MoF6 on clean W(110) (molecularly adsorbed at 0.88 per nm²) was studied in rev-vdW-DF2 (remark: partly dissociated, with a bond stretched by over 18%; at best metastable, as a reacted form is lower in r2SCAN+rVV10), where its shortest adsorbate–surface F–W distance equals 2.04 Å.